DFT results

According to PBEsol, the Cu_5 cluster on Mo(110) with a 1/2 ML (2×1) O overlayer in threefold hollows (putative global minimum, unreacted with the surface) (remark: the same calculation in r2SCAN+rVV10 missed its lab check; a larger cell may hold a lower, longer shape; rests on an intact structure that is metastable against reacting with the surface) has a fragmentation energy into adsorbed clusters of 3 and 2 atoms of 0.04 eV.
At the rev-vdW-DF2 level, Al(C2H5)2(dmap) adsorbed on Al/Ni-terminated NiAl(110) (dmap: 1-dimethylamino-2-propoxide) shows a d$_{min}$(Al–Ni), adsorbate Al to surface Ni of 2.49 Å, a shortest bond between an Al atom of the adsorbate and an Al atom of the surface of 2.99 Å, a d$_{min}$(O–Al), adsorbate O to surface Al of 1.88 Å, a d$_{min}$(N–Al), adsorbate N to surface Al of 2.23 Å, an Al-C bond length of the adsorbed species of 2.01 Å and a maximum C–C bond distance in the adsorbate of 1.53 Å.
According to r2SCAN+rVV10, the band of the symmetric O-H stretch of hydrogen-bonded OH2 bonded to Zn (4 modes per cell) on ZnO(10$\bar{1}$0) (wurtzite, hydroxylated, terminal OH 3.0/nm², bridging OH 3.0/nm², H$_2$O 3.0/nm²) (cell area 1.3 nm²) (remark: not checked against measurements) has an out-of-plane IR intensity per cell of 69 km/mol.
At the HSE06 on r2SCAN+rVV10 geometries level, tetragonal (P42/nmc) Hf0.5Zr0.5O2 with Ti on 6.25% of the cation sites (clamped to the polar phase's (111) plane at 0% biaxial strain, in its own lowest orientation, one quasi-random Hf15Zr15Ti2O64 cell) (remark: the same calculation in r2SCAN+rVV10 missed its lab check) shows an energy relative to the polar o-phase (Pca2_1) film of 32.0 meV per formula unit.
According to HSE06 ΔSCF on r2SCAN+rVV10 geometries, a surface Al atom (bonded to 4 O and F, and to O of the adsorbate; 1.7 Å below the adsorbate-free surface's top heavy atom) beside intact adsorbed HCOOH on am-Al$_2$O$_3$ with a surface F concentration of 7.2 at./nm² (adsorbed at an areal density of 0.90/nm²) (remark: its lab check passed, but had no case like this; one small patch, and a learned potential made the glass; the surface is metastable, as it has a lower form) has an Al 2p3/2 binding energy shift relative to the substrate peak of 0.75 eV.
At the r2SCAN level, interstitial Ni in amorphous SiO$_2$ (q = +2, ensemble mean over amorphous models, lowest-energy site in each) (remark: this method missed its lab check; a learned potential made the glass) shows a shortest Ni–X distance (X = any atom) of 1.99 Å.
At the r2SCAN level, GaN (wurtzite), Fe content 8.33% of cation sites (0 GPa, Ga$_{44}$Fe$_4$N$_{48}$ quasirandom supercell, single configuration) (remark: not checked against measurements) shows a √(C$_{33}$^D/ρ) of 8.04 km s⁻¹.
At the r2SCAN on r2SCAN+rVV10 geometries level, a free-standing HfO$_2$ slab (parent phase: monoclinic P21/c, orientation: ($\bar{1}$11), cation layers: 6) (bare, doped with 1 Ta for Hf and 1 N for O per 44 Å² cell, dopants in the outermost cation layer) (remark: the same calculation in r2SCAN+rVV10 missed its lab check) shows a segregation energy from the film's middle (negative if favorable) of -0.446 eV per Ta.